| formula | symmetry | system | functional | remark | result |
|---|---|---|---|---|---|
| silanol-terminated SiO<sub>2</sub> (α-cristobalite, (101) face) with 4.9 single ≡Si–OH sites per nm² | - | N atom (in C10H24N3W; bonded to C and W; one of 2 alike) of the adsorbed product of the step O-H* + W(NtBu)2(NMe2)2 → O-W(NtBu)2(NMe2)* + HNMe2, adsorbed at an areal density of 0.61/nm² | r2SCAN ΔSCF on r2SCAN+rVV10 geometries | not checked against measurements; the product may have lower forms | core-level N 1s binding-energy shift (relative to N bonded to C and W in gaseous W(NtBu)2(NMe2)2) 0.60 eV; initial-state part of the N 1s shift (relative to N bonded to C and W in gaseous W(NtBu)2(NMe2)2) 1.06 eV; final-state (screening) part of the N 1s shift (relative to N bonded to C and W in gaseous W(NtBu)2(NMe2)2) -0.46 eV |
| hexagonal GaN | - | complex formed by an aluminum-for-gallium substitution and hydrogen in an interstitial position, charge -1, atom: N with 3 Ga at 1.91 to 1.97 Å and 1 Al at 1.92 Å, 1.9 Å from the defect | PBEsol ΔSCF on r2SCAN geometries | such values missed their lab check | N 1s binding energy shift with respect to the pristine bulk -0.84 eV |
| H/Ru(0001) (1 ML, fcc hollow) | - | N atom (in C6H18N3Sn; bonded to 2 C and Sn; one of 2 alike) of reacted Sn(NMe2)4 (split into C6H18N3Sn (on Ru) and C2H7N (with H from the slab, with no bond to the surface)), adsorbed at an areal density of 0.99/nm² | r2SCAN ΔSCF on r2SCAN+rVV10 geometries | not checked against measurements; other products may be lower; a charge-transfer final state, so the main line may lie higher | N 1s binding energy shift with respect to N bound to 2 C and one Sn in gas-phase TDMASn after adding the work function of the adsorbate-free surface -1.02 eV; final-state (screening) part of the N 1s shift (relative to N bonded to 2 C and Sn in gaseous Sn(NMe2)4, after adding the adsorbate-free surface's work function) -1.66 eV |
| pristine (-111) facet of m-HfO<sub>2</sub> | - | N atom (bonded to 2 C and Hf; one of 2 alike) of intact adsorbed Hf(NEtMe)4, adsorbed at an areal density of 0.76/nm² | PBEsol ΔSCF on r2SCAN+rVV10 geometries | not checked against measurements | nitrogen 1s core-level shift (CLS) from the N site with 2 C and one Hf as nearest neighbours in an isolated Hf(NEtMe)4 molecule -0.51 eV |
| beta-Si<sub>3</sub>N<sub>4</sub> | - | tantalum-for-silicon substitution, charge +1, atom: N with 2 Si at 1.75 Å and 1 Ta at 1.92 Å, 1.9 Å from the defect | HSE06 ΔSCF on r2SCAN geometries | such values missed their lab check | N 1s core-level shift relative to the same site in the perfect crystal 0.72 eV; N 1s BE shift referenced to the mean over N sites in the pristine host 0.82 eV |
| Si<sub>2</sub>N<sub>2</sub>O | Cmc2<sub>1</sub> | complex formed by an oxygen-on-nitrogen antisite and hydrogen in an interstitial position, charge 0, atom: N with 3 Si at 1.70 to 1.71 Å, 4.1 Å from the defect | HSE06 ΔSCF on r2SCAN geometries | such values missed their lab check | N 1s binding energy shift with respect to the pristine bulk -0.19 eV |
| bare Ir(111) slab | - | N atom (bonded to 3 Ir of the surface) of adsorbed atomic N, adsorbed at an areal density of 0.98/nm² | PBEsol ΔSCF on r2SCAN+rVV10 geometries | not checked against measurements | N 1s binding energy shift relative to N bonded to 3 H in gas-phase NH<sub>3</sub>, with the work function of the adsorbate-free surface added -2.11 eV |
| Si<sub>3</sub>N<sub>4</sub>/Al<sub>0.25</sub>Ga<sub>0.75</sub>N (polar faces) | - | N atom (bonded to 1 H at 1.01 Å and 2 Si at 1.68 to 1.72 Å; 3.6 Å from the defect's centre; 3.2 Å into the amorphous Si3N4 from the interface at the metal face (0001) of Al0.25Ga0.75N) at an N vacancy (charge +1; 3.4 Å into the amorphous Si3N4 from the interface at the metal face (0001) of Al0.25Ga0.75N) in a stack | PBEsol ΔSCF on HSE06 geometries | atoms' shifts narrowly missed their lab check; one small model of the interface | N 1s chemical shift relative to the same atom in the absence of the defect 0.27 eV; N 1s initial-state shift referenced to the same atom without the defect 0.29 eV; final-state term of ΔE<sub>B</sub>(N 1s) relative to the same atom in the defect-free model -0.02 eV |
| amorphous InGaZnO4 with 6.9 OH per nm² | - | N atom (bonded to 3 Si; accepting an H bond from O) of intact adsorbed trisilylamine, coverage 0.86 per nm² | PBEsol ΔSCF on r2SCAN+rVV10 geometries | not checked against measurements; one small patch, and a learned potential made the glass; the surface is metastable, as it has a lower form; at best metastable, as a reacted form is lower | nitrogen 1s core-electron binding energy shift (ΔCEBE) from N bonded to 3 Si in gaseous SiH<sub>3</sub>(NSi<sub>2</sub>H<sub>6</sub>) -1.73 eV |